Calculated properties

Within HSE06, Be interstitial migration in La2 O3 (#164) (hexagonal, charge state +2) is found to have a migration energy in the (0 0 1) plane of 0.73 eV.
N interstitial migration in O2 Zr1 (#137) (tetragonal, charge state -3) was studied in HSE06 (remark: With this defect the whole of the smaller supercell can distort from the tetragonal structure, and fall in r2SCAN by 1.6 eV), where its migration barrier for 3D percolation equals 1.44 eV.